trigonal InGaAlAs3 (P3m1, No. 156)
functional: DFT-r2SCAN
calculated Eg^dir: 0.623 eV

tetragonal NaClF (I4/mmm, No. 139)
functional: B1WC
calculated Eg^dir: 3.680 eV

KVBr6 (C2/m)
functional: DFT-r2SCAN
calculated Eg^dir: 0.524 eV

orthorhombic Sn3S2Se (Immm, No. 71), in the Pb3S2Se lattice
functional: N12-SX
calculated Eg^dir: 0.241 eV

hexagonal InGaBP3 (P6_3mc, No. 186)
functional: DFT-HSE06
calculated Eg^dir: 0.698 eV
direction-averaged hole mass mh (harmonic mean): 0.301 mₑ

tI16-B2CO
functional: GW (G₀W₀@HSE06)
calculated Eg^dir: 5.658 eV

cubic Cs3PS4 (I-43m, No. 217)
functional: SOGGA11-X
calculated Eg^dir: 5.392 eV

cubic RbTaF6 (Fm-3m, No. 225)
functional: TM
calculated Eg^dir: 6.503 eV

orthorhombic GeClI (Pnma, No. 62)
functional: DFT-HSE06
calculated Eg^dir: 3.250 eV

β-BaHfP2O8
functional: BEEF-vdW
calculated Eg^dir: 4.695 eV

scheelite CaWO4, +1% uniaxial strain parallel to [001]
functional: DFT-r2SCAN
calculated Eg^dir: 4.611 eV

tetragonal HgZnSn2Sb4 (I-4, No. 82)
functional: PBE0
remark: doubtful: the k-mesh, or the interpolation on it, may be too coarse
calculated Eg^dir: 0.445 eV

CaMg3As2N6 (P1)
functional: HISS+SOC
calculated Eg^dir: 4.880 eV

tetragonal Mg2Cd3Se5 (I-4m2, No. 119), +1% (001) biaxial strain
functional: DD-r²SCANH
calculated Eg^dir: 2.796 eV

rhombohedral Ba2SrV2O8 (R-3m, No. 166)
functional: DFT-HSE06
calculated Eg^dir: 5.663 eV

orthorhombic Mg2WO5 (Cmcm, No. 63)
functional: DFT-HSE06
calculated Eg^dir: 4.269 eV